Pd9Ni2Te (space group P4/mmm) / DFT-PBEsol / calculated band gap 0.0 eV
D022 VNi₃ / DFT-r2SCAN / density of states within about 0.2 eV of the Fermi level 0.614 states/eV per atom / mean Fermi velocity 2.917 10⁵ m/s